Simulation summary

Task: estimate the rev-vdW-DF2 result for H in place of one Co atom 0.9 Å below the Co/Si-terminated CoSi(100) surface (H sits at the side of the vacancy, whose formation is included).
Answer: vertical position of H above the clean surface's outermost atoms 0.54 angstrom, deviation of the hydrogen atom from the regular lattice position 2.01 angstrom, nearest H–Co separation 1.59 angstrom, nearest H–Si separation 1.72 angstrom, net Bader charge of H -0.42 e and largest host-lattice atomic displacement u_max 0.21 angstrom